Computed values

Task: estimate the DFT (LDA) result for InSc2N3 in C2/m (C2/m ordered phase, 44% dissimilar pairs).
Answer: cell volume per atom 11.4 Å³/atom